Ti6Ni5Pt (No. 2) was studied in DFT-r2SCAN, where its mean Bader basin volume V_Bader of Ti equals 10.2 Å³, its mean Bader basin volume V_Bader of Ni equals 16.3 Å³ and its mean Bader basin volume V_Bader of Pt equals 22.8 Å³.
Th6Mn23-type Hf6Co23 was studied in DFT-r2SCAN, where its mean Bader basin volume V_Bader of Hf equals 14.6 Å³ and its mean Bader basin volume V_Bader of Co equals 12.4 Å³.
BaBiO(BO3) (No. 62) was studied in DFT-r2SCAN, where its dE_g/dP equals -13.4 meV/GPa, its computed change in band gap per unit volumetric strain equals 0.68 eV, its computed direct-gap volume deformation potential a_V equals 0.70 eV and its bulk modulus under hydrostatic loading equals 50.6 GPa.
HfZr6In (No. 123) was studied in DFT-r2SCAN, where its E_form equals -0.11 eV atom⁻¹.
Within DFT-HSE06, GaAs3O9 (Cc) is found to have a computed bandgap energy of 4.62 eV.
Within DFT-r2SCAN, Sc3HfZr4N8 (No. 166) is found to have an E_form of -2.06 eV atom⁻¹.
Within r2SCAN shifted to the HSE06 gap, LiMgF3 (No. 161) is found to have a long-wavelength limit of the optical refractive index n_∞ of 1.37, a high-frequency relative permittivity of 1.89, an optical constant n at 589 nm of 1.38, a birefringence Δn at long wavelengths of 0.002, a birefringence Δn at 589 nm of 0.002 and an Abbe number (ν_d) of 130.
SrCuNiF6 (No. 5) was studied in r2SCAN+U, where its mean Bader basin volume V_Bader of Sr equals 17.7 Å³, its mean Bader basin volume V_Bader of Cu equals 8.8 Å³, its mean Bader basin volume V_Bader of Ni equals 8.8 Å³ and its mean Bader basin volume V_Bader of F equals 15.0 Å³.
Hf3ZrN3 (No. 217) was studied in DFT-r2SCAN, where its shortest Hf–N bond length equals 2.19 Å and its shortest Zr–N bond length equals 2.29 Å.
Within DFT-r2SCAN, Zr2V4Al3N3 (No. 15) is found to have a mean Bader charge on zirconium atoms of 1.55 e, a mean Bader charge on vanadium atoms of 0.95 e, a mean Bader charge on aluminum atoms of -0.52 e and a mean Bader charge on nitrogen atoms of -1.78 e.
Within DFT-r2SCAN, Ga2Sn (No. 194) is found to have a σ_abs/V for a small spherical nanoparticle in water at λ = 400–700 nm of 1.9 μm²/μm³ and a σ_abs/V for a small spherical nanoparticle in water at λ = 700–1350 nm of 0.58 μm²/μm³.
ScNbFe4 (No. 216) was studied in DFT-r2SCAN, where its density of electronic states at ε_F equals 0.70 per eV per atom.
Within r2SCAN+rVV10, Ca2TeI2 (P-3m1) is found to have an energy above hull (E_hull) of 2 meV atom⁻¹, an energy of cohesion of 3.85 eV atom⁻¹, a density of 4.14 g/cm³ and a DFT+SOC formation energy of -1.863 eV atom⁻¹.
Within DFT-r2SCAN, YPd2Si (Pnma) is found to have a shortest Pd–Si bond length of 2.48 Å and a shortest Y–Pd bond length of 2.96 Å.
Within r2SCAN+SOC, ScOCl (Pmmn) is found to have a valence-band spin splitting of 0.00 meV, a valence-band spin-splitting constant of 0.00 eV Å, a spin splitting Δ_CB of 0.00 meV and a CB spin-splitting coefficient α of 0.00 eV Å.
Within DFT-r2SCAN, ZnAlF5 (No. 15) is found to have an Al NQCC (absolute value) of 2.15 MHz and a highest zero-field quadrupole resonance frequency of the Al nuclei of 0.614 MHz.
Within r2SCAN+rVV10, Tb7RuI12 (No. 148) is found to have a zz component of the Ru electric-field-gradient tensor in its principal axis system of 12.2 ×10²¹ V/m², an asymmetry parameter η of the Ru EFG tensor of 0.00, a Ru NQCC (absolute value) of 136 MHz and a highest zero-field quadrupole resonance frequency of the Ru nuclei of 40.7 MHz.
Within DFT-r2SCAN, Co4Ir3 (No. 2) is found to have a shortest Co–Ir bond length of 2.56 Å and a nearest-neighbour spacing d(Co–Co) of 2.57 Å.
Within r2SCAN+rVV10, C15H14N3O2Pd (P-1) is found to have a conduction-band effective mass at 8° from [101] of 5.8 mₑ and a conduction-band effective mass at 21° from [1−10] of 9.5 mₑ.
Sr2YMg9 (No. 166) was studied in DFT-r2SCAN, where its Y 4d orbital occupancy per atom equals 2.4 and its Y 4d-band center vs. E_F (occupied states) equals -1.03 eV.
C13H21BrN2O (No. 2) was studied in r2SCAN+rVV10, where its volume equals 8.9 Å^3/atom.
Zn2NiSeO6 (No. 15) was studied in r2SCAN+U, where its zz component of the Zn electric-field-gradient tensor in its principal axis system equals 3.14 ×10²¹ V/m², its asymmetry parameter η of the Zn EFG tensor equals 0.96, its Zn NQCC (absolute value) equals 9.27 MHz, its highest zero-field quadrupole resonance frequency of the Zn nuclei equals 2.47 MHz, its zz component of the Ni electric-field-gradient tensor in its principal axis system equals 2.81 ×10²¹ V/m² and its asymmetry parameter η of the Ni EFG tensor equals 0.07.
Within DFT-r2SCAN, LaIr3 (No. 166) is found to have a CIE L* of 83, an a* of 1, a yellowness (b*) of 3 and a C* (CIELAB color) of 3.
Ta3W (No. 65) was studied in DFT-r2SCAN, where its avg. Im ε_inter for λ from 800 to 2500 nm equals 19.
C30H28N2O14Zn3 (No. 2) was studied in r2SCAN+rVV10, where its elastic stiffness constant C45 equals -8.8 GPa, its elastic stiffness constant C46 equals -0.6 GPa and its elastic stiffness constant C56 equals -0.1 GPa.
Ba2InGe2 (No. 127) was studied in DFT-r2SCAN, where its hyperbolic window width equals 0.00 eV and its avg. Im ε_inter for λ from 800 to 2500 nm equals 27.
Ac2NTeF (I-4m2) was studied in r2SCAN+rVV10, where its energy spacing of the two uppermost valence bands equals 0.58 eV.
Ti4NiRu (No. 123) was studied in DFT-r2SCAN, where its ρλ along the worst axis equals 19.2 ×10⁻¹⁶ Ω m².
Hf2CuZn16 (No. 160) was studied in DFT-r2SCAN, where its computed bandgap energy equals 0.00 eV.
CaMgGe (No. 62) was studied in DFT-r2SCAN, where its dE_g/dP equals -11.5 meV/GPa, its computed change in band gap per unit volumetric strain equals 0.59 eV, its computed direct-gap volume deformation potential a_V equals 1.42 eV and its bulk modulus under hydrostatic loading equals 51.1 GPa.
Within r2SCAN+rVV10, C6H10CuN8O6 (No. 2) is found to have a ratio of bulk to shear moduli (K/G) of 2.83, a longitudinal wave velocity of 4.42 km s⁻¹, a v_t of 2.17 km s⁻¹, an average sound velocity of 2.43 km s⁻¹, a Debye temperature θ_D of 349 K and a minimum lattice thermal conductivity κ_min of 1.1 W/m·K.
Within DFT-r2SCAN, AgInGaBi (F-43m) is found to have a density of electronic states at ε_F of 0.18 per eV per atom.